Calculated properties

Crystal	System	Method	Remark	Result
SiO₂/Si(001) stack	added C atom (bonded to 1 H at 1.12 Å and 3 Si at 1.92 to 1.95 Å; 4.1 Å into the Si from the interface) at C on Si's site with added H (charge -1; 3.8 Å into the Si from the interface) in a stack	r2SCAN ΔSCF on HSE06 geometries	atoms' shifts narrowly missed their lab check; one small model of the interface	C 1s peak position in binding energy (zero at the Si VBM, one-point experimental calibration) 282.61 eV
bare β-Si3N4(0001)	C atom (in C3H7O; bonded to H, O and 2 C) of reacted AlMe2(OiPr) (split into Al (on N), 2 × CH3 (on Si) and C3H7O (on Si)), coverage 0.67 per nm²	r2SCAN ΔSCF on r2SCAN+rVV10 geometries	its lab check passed, but had no case like this; the surface is metastable, as it has a lower form; other products may be lower	C 1s core ionization energy (relative to the vacuum level of the surface with no adsorbate, calibrated using one experimental peak) 292.22 eV
bare Ru(0001)	C atom (bonded to 3 H and Pt; one of 3 alike) of intact adsorbed Pt(MeCp)Me3, coverage 0.99 per nm²	r2SCAN ΔSCF on r2SCAN+rVV10 geometries	its lab check passed, but had no case like this; partly dissociated, with a bond stretched by over 18%; at best metastable, as a reacted form is lower	BE(C 1s) relative to the Fermi edge with single-line experimental calibration 283.26 eV
hydroxylated monoclinic HfO2(-111), with 2.3 terminal OH and 2.3 bridging OH per nm²	C atom (bonded to 3 H and C; one of 3 alike) of intact adsorbed tBuOH, coverage 0.76 per nm²	r2SCAN ΔSCF on r2SCAN+rVV10 geometries	its lab check passed, but had no case like this	C 1s core ionization energy (relative to the vacuum level of the surface with no adsorbate, calibrated using one experimental peak) 289.97 eV
α-cristobalite SiO₂(101) surface with 4.9 single silanol groups per nm²	C atom (in C9H21O3Ti; bonded to H, O and 2 C; one of 3 alike) of the adsorbed product of the step O-SiMe3* + Ti(OiPr)4 → O-Ti(OiPr)3* + SiMe3(OiPr) (earlier: SiMe3(NMe2) binds at O-H and loses NMe2 as HNMe2), at a coverage of 0.61/nm²	HSE06 ΔSCF on r2SCAN+rVV10 geometries	its lab check passed, but had no case like this; the product may have lower forms	C 1s core ionization energy (relative to the vacuum level of the surface with no adsorbate, calibrated using one experimental peak) 292.23 eV
Cu(100) (clean surface)	C atom (bonded to O and Mo, and to 2 Cu of the surface; one of 2 alike) of intact adsorbed Mo(CO)6, at a coverage of 0.99/nm²	PBEsol ΔSCF on r2SCAN+rVV10 geometries	its lab check passed, but had no case like this; at best metastable, as a reacted form is lower	BE(C 1s) relative to the Fermi edge with single-line experimental calibration 285.56 eV
bixbyite In₂O₃ exposing an adsorbate-free (111) plane	C atom (bonded to 2 H, N and C; C-N 1.48 Å, C-C 1.52 Å) of intact adsorbed Hf(NEtMe)4, at a coverage of 0.56/nm²	HSE06 ΔSCF on r2SCAN+rVV10 geometries	its lab check passed, but had no case like this	C 1s core ionization energy (relative to the vacuum level of the surface with no adsorbate, calibrated using one experimental peak) 291.19 eV
AlN(101̄0) with one OH on each surface Al atom and one H on each surface N atom	C atom (bonded to 3 H and In; one of 3 alike) of intact adsorbed InMe3, at a coverage of 1.08/nm²	HSE06 ΔSCF on r2SCAN+rVV10 geometries	its lab check passed, but had no case like this; the surface is metastable, as it has a lower form	C 1s core ionization energy (relative to the vacuum level of the surface with no adsorbate, calibrated using one experimental peak) 287.94 eV
bare GaN(10-10)	C atom (bonded to H, N and 2 C; one of 2 alike) of intact adsorbed SiH3(NiPr2), coverage 1.01 per nm²	HSE06 ΔSCF on r2SCAN+rVV10 geometries	its lab check passed, but had no case like this; at best metastable, as a reacted form is lower	C 1s core ionization energy (relative to the vacuum level of the surface with no adsorbate, calibrated using one experimental peak) 291.37 eV
hydroxylated hexagonal La2O3(0001), with 10.0 OH per nm²	C atom (in C7H11NZr; bonded to 3 H and N; one of 2 alike) of the adsorbed product of the step O-H* + O-Zr(C5H5)(NMe2)2* → (O)2Zr(C5H5)(NMe2)* + HNMe2 (earlier: ZrCp(NMe2)3 binds at O-H and loses NMe2 as HNMe2), coverage 0.83 per nm²	HSE06 ΔSCF on r2SCAN+rVV10 geometries	its lab check passed, but had no case like this; one of several forms of this termination; the surface is metastable, as it has a lower form; the product may have lower forms; a little less sure, as it converged slowly	C 1s core ionization energy (relative to the vacuum level of the surface with no adsorbate, calibrated using one experimental peak) 289.05 eV
hydroxyl-covered (0001) face of alpha-Al₂O₃ bearing 15.3 bridged OH groups per square nanometre	C atom (in a molecule with no bond to the surface; bonded to 2 H, C and Ru; one of 2 alike) of intact adsorbed (2,4-dimethylpentadienyl)(ethylcyclopentadienyl)ruthenium, at a coverage of 0.73/nm²	r2SCAN ΔSCF on r2SCAN+rVV10 geometries	its lab check passed, but had no case like this	C 1s core ionization energy (relative to the vacuum level of the surface with no adsorbate, calibrated using one experimental peak) 288.00 eV
pristine NiSi(010) in the Pnma setting with b as the smallest lattice parameter	C atom (bonded to N and 3 C; one of 2 alike) of intact adsorbed W(NtBu)2(NMe2)2, at a coverage of 0.44/nm²	PBEsol ΔSCF on r2SCAN+rVV10 geometries	its lab check passed, but had no case like this; the thin slab distorts; the surface is metastable, as it has a lower form; partly dissociated, with a bond stretched by over 18%	BE(C 1s) relative to the Fermi edge with single-line experimental calibration 286.21 eV